{"formula": "α-cristobalite SiO2(101) with 4.9 single silanols per nm²", "case": "C atom (in CH3Cl2HfO; bonded to 3 H and O) of the adsorbed product of the step O-HfCl3* + MeOH → O-HfCl2(OMe)* + HCl (earlier: HfCl4 binds at O-H and loses Cl as HCl), coverage 0.61 per nm²", "xc": "PBEsol ΔSCF on r2SCAN+rVV10 geometries", "remark": "not checked against measurements; the product may have lower forms", "core-level C 1s binding-energy shift (relative to C bonded to 3 H and O in gaseous MeOH) [eV]": -0.57}